First-principles data

1. AgCuGa2Se4 (space group I-4): r2SCAN meta-GGA shear elastic modulus 24.1 GPa, Young's modulus 64.1 GPa, Poisson ratio (ν) 0.33, mass density 5.58 g/cc, bulk modulus under hydrostatic loading 63.6 GPa, universal anisotropy index A^U 0.75